Simulation summary

formula	system	functional	remark	result
non-crystalline HfO2 with 6.7 surface OH groups per square nanometer	H2O adsorbed on a full inhibitor layer of butyltrihydroxysilane (bound by Si(nBu)(OH)3 + OH* → SiC4H11O3* + H2O; 4.2 per nm²), slab cell with a surface area of 1.19 nm²	rev-vdW-DF2//r2SCAN+rVV10	r2SCAN+rVV10 missed its lab check on layers' densities and losses; one patch of a glass that a learned potential made; the reference surface relaxed to a lower form	E_ads of the molecule (negative = bound) -0.80 eV
Cl-terminated α-cristobalite SiO2(101) (4.9 Cl/nm²)	reaction Cl* + Hf(MeCp)2Me(OMe) → OMe* + Hf(MeCp)2MeCl (Hf(MeCp)2Me(OMe) = methoxo(methyl)bis(methylcyclopentadienyl)hafnium), 10 Pa gas pressure, 1.63 nm² cell	transition-state theory on r2SCAN+rVV10	this method missed its lab check on sticking probabilities; a higher saddle may lie on the way; an unconfirmed saddle; from a constrained structure, not a true saddle	activation energy of the reaction from the adsorbed state, from the local Arrhenius slope at 250 °C 0.89 eV; log10 of the prefactor of the reaction from the adsorbed state in s⁻¹ at 250 °C 10.2; log10[k(250 °C)/s⁻¹] for the adsorbed precursor state reacting 1.6; base-10 logarithm of the reverse rate coefficient in s⁻¹ at 250 °C -2.6; log10 of the reactive sticking probability at 250 °C -11.6
bare W(110)	reaction ZrCp(NMe2)3 → C11H22N3Zr* + H* (by C-H scission; ZrCp(NMe2)3 = (cyclopentadienyl)tris(dimethylamido)zirconium) at a full inhibitor layer of aniline (bound by aniline → C6H6N* + ½ H2; 2.7 per nm²), less one molecule per cell,, 1.48 nm² cell, gas at 10 Pa	transition-state theory on r2SCAN+rVV10	not checked against measurements; assumes that the H is carried off; with estimated vibrations	lg(r_net / s⁻¹) per site, competing pathways excluded, T = 150 °C 3.4; lg(r_net / s⁻¹) per site, competing pathways excluded, T = 250 °C 3.1; lg(r_net / s⁻¹) per site, competing pathways excluded, T = 350 °C 1.5
bare TiN(100) surface	reaction [C2H5O]* + Mo(cht)(CO)3 → [C2H5O]Mo(cht)(CO)2* + CO (Mo(cht)(CO)3 = tricarbonyl(cycloheptatriene)molybdenum) at a full inhibitor layer of ethanol (bound by EtOH → C2H5O* + ½ H2; 6.7 per nm²), 10 Pa gas pressure, 1.78 nm² cell	transition-state theory on r2SCAN+rVV10	not checked against measurements; from a constrained structure, not a true saddle; its electronic state is in doubt; with estimated vibrations	log10 of the prefactor of the reaction from the adsorbed state in s⁻¹ at 250 °C 10.8; log10[k(250 °C)/s⁻¹] for the adsorbed precursor state reacting -33.2
clean copper (111) surface	reaction [C4H9S]* + Co(CO)3(NO) → [C4H9S]Co(CO)2(NO)* + CO at a full inhibitor layer of butanethiol (bound by BuSH → C4H9S* + ½ H2; 6.1 per nm²), less one molecule per cell,, 10 Pa gas pressure, 1.48 nm² cell	transition-state theory on optB88-vdW//r2SCAN+rVV10	not checked against measurements; the top may be a constrained point on the way into the layer; with estimated vibrations	activation energy of the reaction from the adsorbed state, from the local Arrhenius slope at 250 °C 1.54 eV; log10[k(250 °C)/s⁻¹] for the adsorbed precursor state reacting -2.3; base-10 logarithm of the reverse rate coefficient in s⁻¹ at 250 °C 12.8; log10 of the reactive sticking probability at 250 °C -13.9
clean ruthenium (0001) surface	reaction Ru(tmm)(CO)3 → C7H5O3Ru* + H* (by C-H scission; Ru(tmm)(CO)3 = tricarbonyl(trimethylenemethane)ruthenium) at a full inhibitor layer of octylphosphonic acid (bound by OctPO3H2 → PC8H18O3* + ½ H2; 5.7 per nm²), 10 Pa gas pressure, 1.57 nm² cell	transition-state theory on optB88-vdW//r2SCAN+rVV10	not checked against measurements; an inhibitor lifts off the surface, over an unknown barrier; from a constrained structure, not a true saddle; includes a rearrangement of the surface; the inhibitors move aside, over an unknown barrier; with estimated vibrations	log10[k(250 °C)/s⁻¹] for the adsorbed precursor state reacting -72.7